According to rev-vdW-DF2, the band of the Hf-O stretch of OH bonded to Hf (the 3rd highest in wavenumber of 3 such; one mode per cell) at the reacting site after the step O-Hf(C5H5)(OH)2* + H2O → O-Hf(OH)3* + CpH (earlier: HfCp(NMe2)3 binds at O-H and loses NMe2 as HNMe2, then H2O replaces the grafted group's NMe2 with OH, releasing HNMe2 (twice)) on (101)-oriented alpha-cristobalite SiO2 with 4.9 Q3 Si-OH surface sites per nm² (computational cell 1.6 nm² in area) (remark: not checked against measurements; the product may have lower forms; less sure, as it couples to atoms that were held) has an infrared intensity (per cell, field normal to the surface) of 0.0 km/mol.